First-principles data

Compound & Space group & Theory & Result \\
\hline
tetragonal Ni₂Pt₉Au & P4/mmm, No. 123 & r²SCAN & DOS at the Fermi level (SOC included) 1.23 per eV per atom \\
monoclinic Li₂UNb₃N₆ & C2/m, No. 12 & r²SCAN & DOS at the Fermi level (SOC included) 0.28 per eV per atom \\
tetragonal V₅Ru₄Ir & P4/mmm, No. 123 & r²SCAN & DOS at the Fermi level (SOC included) 0.93 per eV per atom; cohesion energy calculated with SO coupling 5.70 eV/atom \\
orthorhombic SrLaIr₂Ge₄ & Amm2, No. 38 & r²SCAN & DOS at the Fermi level (SOC included) 0.46 per eV per atom \\
monoclinic Hf₂Mo₂C₃ & C2/m, No. 12 & r²SCAN & DOS at the Fermi level (SOC included) 0.39 per eV per atom \\
Hf5Mn4Co & P4/mmm & r²SCAN & DOS at the Fermi level (SOC included) 0.76 per eV per atom; cohesion energy calculated with SO coupling 4.86 eV/atom \\
hexagonal Ta₄ZnGeC₂ & P-6m2, No. 187 & r²SCAN & DOS at the Fermi level (SOC included) 0.39 per eV per atom \\
La3IrSn3Ge2 & P-62m & r²SCAN & DOS at the Fermi level (SOC included) 0.57 per eV per atom \\